We ran PBEsol on HSE06 bands + SOC on ScInN2 in R-3m (+3.6% shear strain between [0001] and [1-100]) and found that its electron mobility averaged over all directions at 300 K is 132.3 cm² V⁻¹ s⁻¹ and its hole mobility at 300 K averaged over x, y and z is 137.4 cm² V⁻¹ s⁻¹. When rock-salt BaS in Fm-3m (at 4 GPa) is calculated with PBEsol on HSE06 bands + SOC, the electron mobility averaged over all directions at 300 K is 52.61 cm² V⁻¹ s⁻¹.